Calculated properties

* AgRh3Se8 [R-3]: r²SCAN+rVV10 shear modulus G 45 GPa, E 119 GPa
* Ta3WNi4B4 [Pm]: Meep, on r²SCAN photomask dense-line image contrast 95.8 %, best focus (BF) difference between two pitches on the photomask 5.4 nm
* La2FeRhO6 [P21/c]: r2SCAN shear modulus G 69 GPa, E 183 GPa
* Sr₂PtSb₂(1 3 0) surface [No. 36]: r2SCAN specific surface energy 0.6 J m⁻²
* MgTiSb2O8 [Cmmm]: r2SCAN shear modulus G 108 GPa, E 274 GPa
* BeSnP2 [Pna21]: HSE06 with spin-orbit coupling where it matters, over all directions effective mass of electrons 0.45 m_e
* LiNbCoIn [F-43m]: r2SCAN theoretical minimum vertical gap between the valence and conduction bands 1.24 eV
* Ba4Si4C3 [P21]: HSE06 theoretical minimum vertical gap between the valence and conduction bands 1.43 eV
* ordered Hg₀.₅Zn₀.₅I₂ [No. 110]: r2SCAN ΔEf -0.5 eV atom⁻¹
* Ti₃O₄ [No. 14]: r²SCAN+U mass per unit volume 4.72 g/cm3, decomposition energy (negative if stable) 31 meV/atom
* Li₂WSiN₄ [No. 82], temperature: 300: Boltzmann equation in r²SCAN mean phonon thermal conductivity at 300 K calculated with the r2SCAN functional 15.2 W m-1 K-1, κ_lat along the lowest-conductivity axis (T = 300 K, BTE, r²SCAN) 13.00 W m-1 K-1, anisotropy factor κ_lat(max)/κ_lat(min) at T = 300 K from the BTE with the r2SCAN meta-GGA 1.52, mean fractional phonon linewidth at T = 300 K from r²SCAN Boltzmann transport calculations 1.01 %, off-diagonal share of the lattice thermal conductivity at 300 K from r2SCAN Boltzmann transport 1.13 %
* CdInGeAsSeCl₂ [No. 164]: r2SCAN e-ph coupling parameter for 0.05 doped holes per atom using the r²SCAN functional 0.77, logarithmic average phonon frequency ω_log at 0.05 holes per atom in r2SCAN 8.7 meV, anisotropic Tc at a doping of 0.05 holes per atom (r2SCAN) 4.1 K, r2SCAN-calculated critical temperature for superconductivity at a hole doping level of 0.05 per atom 4.2 K
* MgNiAl₂ [No. 63]: r2SCAN shear modulus G 51 GPa, E 129 GPa
* V2O5 [P4/n], temperature: 300: Boltzmann equation in r²SCAN+rVV10 κl,avg (300 K, phonon BTE, r2SCAN) 3.85 W m-1 K-1, κ_lat along the lowest-conductivity axis (T = 300 K, BTE, r²SCAN) 1.76 W m-1 K-1, anisotropy factor κ_lat(max)/κ_lat(min) at T = 300 K from the BTE with the r2SCAN meta-GGA 2.78, mean fractional phonon linewidth at T = 300 K from r²SCAN Boltzmann transport calculations 4.70 %, off-diagonal share of the lattice thermal conductivity at 300 K from r2SCAN Boltzmann transport 16.00 %; vs measured: V2O5 (Pmmn): thermal conductivity = 4.4 W/(m K) (298 K)
* NiIrBe₃ [No. 107]: phonons alone in r²SCAN, at 300 K electron MFP at 300 K from r²SCAN 9.9 nm
* GeSbTe₃ [No. 160]: optB86b-vdW ΔEf -0.1 eV atom⁻¹
* LaAlO₃ [No. 74], temperature: 600: Boltzmann equation in r²SCAN mean phonon thermal conductivity at 600 K calculated with the r2SCAN functional 5.8 W m-1 K-1, κ_lat along the lowest-conductivity axis (T = 600 K, BTE, r²SCAN) 5.37 W m-1 K-1, anisotropy factor κ_lat(max)/κ_lat(min) at T = 600 K from the BTE with the r2SCAN meta-GGA 1.12, mean fractional phonon linewidth at T = 600 K from r²SCAN Boltzmann transport calculations 4.63 %, off-diagonal share of the lattice thermal conductivity at 600 K from r2SCAN Boltzmann transport 17.47 %
* Cu5HgSn2Te4Se4 [P2], (001) surface: r2SCAN specific surface energy 0.4 J m⁻²
* HgS [No. 152], wavelength: 193: HSE06 refractive index n at 193 nm from the HSE06 band structure 2.27, Δn at 193 nm (HSE06 bands) 0.012
* Rb₂GeBr₆(1 1 1) surface [No. 225]: r²SCAN+rVV10 ionization energy 6.3 eV
* Ca₄CrV₃O₁₂ [No. 2]: HSE06, on the structure from r²SCAN+U electronic dielectric constant 6.02
* Cu₂CdP₈ [No. 14], temperature: 300, bands: hse06, carriers: holes, doping: 19: strained cells' stresses (r²SCAN+rVV10) P-wave modulus M as provided to AMSET 138 GPa
* SrPd₂Al₂ [No. 129]: r2SCAN ΔEf -0.8 eV atom⁻¹
* Zn4Sn3O10 [C2/m]: DD-RSH-CAM with spin-orbit coupling theoretical Eg 3.7 eV
* Cd3ZnGe2Si2As8 [P-4]: HSE06 theoretical Eg 1.1 eV
* Sc₆TeO₁₂ [No. 148]: r2SCAN net spin moment 0.0 Bohr magnetons per atom
* Cu₃ZnGa₂ [No. 160]: r2SCAN average volume per atom 14 A^3/atom
* Mg₂RuIrO₆ [No. 146]: r2SCAN highest magnetic moment on any atom 1.30 μB, saturation magnetisation μ_0M_s 0.00 T, FM stabilisation energy against the most favourable competing order -9 meV per magnetic atom
* MnSnGeO₆ [No. 149], temperature: 300: Boltzmann equation in the hybrid HSE06 mean frequency-normalised phonon linewidth at 300 K from HSE06 Boltzmann transport 0.75 %, relative coherence contribution to the lattice thermal conductivity at 300 K (BTE, HSE06) 0.70 %
* Ca₂CuZnAl₂Sb₂O₁₂ [No. 86]: r2SCAN theoretical Eg 1.8 eV
* RuInGa₂ [No. 14], temperature: 300, carriers: holes, doping: 19: r²SCAN's bands with HSE06's correction to the gap (with spin-orbit coupling) theoretical band gap with SOC 0.67 eV
* chalcopyrite CuBTe₂: HSE06+D3 theoretical minimum vertical gap between the valence and conduction bands 1.76 eV, theoretical band gap with SOC 1.58 eV, mass per unit volume 6.61 g/cm3, decomposition energy (negative if stable) 114 meV/atom